Formula, Case, Method, Remark, Result
gaseous WO2(NEtMe)2, name: bis(ethylmethylamido)dioxotungsten, G0W0@ωB97X-D3(BJ)//ωB97X-D3(BJ), not checked against measurements, "binding energy of occupied level 19 (counted from the highest, with levels of like energy grouped) 22.1 eV; binding energy of occupied level 20 (counted from the highest, with levels of like energy grouped) 24.3 eV; binding energy of occupied level 21 (counted from the highest, with levels of like energy grouped) 26.9 eV; binding energy of occupied level 22 (counted from the highest, with levels of like energy grouped) 27.4 eV; binding energy of occupied level 23 (counted from the highest, with levels of like energy grouped) 27.8 eV; binding energy of occupied level 24 (counted from the highest, with levels of like energy grouped) 28.0 eV"
gaseous CuClBr, name: bromochlorocopper, G0W0@ωB97X-D3(BJ)//ωB97X-D3(BJ), not checked against measurements, "binding energy of occupied level 19 (counted from the highest, with levels of like energy grouped) 24.3 eV; binding energy of occupied level 20 (counted from the highest, with levels of like energy grouped) 24.7 eV"
gaseous MoCl4(NCMe), name: (acetonitrile)tetrachloromolybdenum, G0W0@ωB97X-D3(BJ)//ωB97X-D3(BJ), not checked against measurements, "binding energy of occupied level 19 (counted from the highest, with levels of like energy grouped) 24.5 eV; binding energy of occupied level 20 (counted from the highest, with levels of like energy grouped) 26.3 eV; binding energy of occupied level 21 (counted from the highest, with levels of like energy grouped) 30.5 eV"
gaseous Mo(iPrCp)2H2, name: dihydridobis(isopropylcyclopentadienyl)molybdenum, G0W0@ωB97X-D3(BJ)//ωB97X-D3(BJ), not checked against measurements, "binding energy of occupied level 19 (counted from the highest, with levels of like energy grouped) 15.3 eV; binding energy of occupied level 20 (counted from the highest, with levels of like energy grouped) 16.7 eV; binding energy of occupied level 21 (counted from the highest, with levels of like energy grouped) 17.5 eV; binding energy of occupied level 22 (counted from the highest, with levels of like energy grouped) 17.9 eV; binding energy of occupied level 23 (counted from the highest, with levels of like energy grouped) 19.5 eV; binding energy of occupied level 24 (counted from the highest, with levels of like energy grouped) 22.0 eV"
gaseous Hf(NMe2)3(OiPr), name: tris(dimethylamido)(isopropoxo)hafnium, G0W0@ωB97X-D3(BJ)//ωB97X-D3(BJ), not checked against measurements, "binding energy of occupied level 19 (counted from the highest, with levels of like energy grouped) 39.3 eV"